DFT results

At the r²SCAN with independent particles and HSE06's gap, at 589 nm level, ZnTe₂O₅ (Pbcn) shows a Δn at 589 nm (for hν < direct E_g) of 0.080 and a real part of the refractive index at 589 nm (provided the direct gap exceeds the photon energy) of 2.21.
According to r2SCAN meta-GGA, rhombohedral NaAsF₆ (remark: without LO-TO splitting) has an ω_max(Γ) of 685 cm^-1.